low-density non-crystalline InGaZnO4 (mass density 4.75 g/cm³), H atom (neighbours In at 1.86 Å (which has 4 O), Zn at 1.87 Å (3 O), In at 2.27 Å (6 O); nearest O at 2.41 and 2.47 Å) at interstitial H (charge -1; as H on metal; nearest metals In at 1.9 Å, Zn at 1.9 Å, In at 2.3 Å, Ga at 3.1 Å and In at 3.3 Å)
functional: HSE06 on r²SCAN geometries
remark: such values missed their lab check, which had only other elements; a learned potential made the glass; usually not the lowest form at this charge; includes a lasting rearrangement of the glass
²H quadrupole coupling constant C_Q: 0.035 MHz
electric field gradient asymmetry parameter: 0.64